First-principles data

α-dibismuth triselenide, sodium-on-bismuth substitution (NaBi) by HSE06 hybrid DFT → d$_{NN}$(Na–Se) at q = +2 2.83 Å, off-center displacement of Na (charge state +2) 0.43 Å, d$_{NN}$(Na–Se) at q = -2 2.92 Å, off-center displacement of Na (charge state -2) 0.02 Å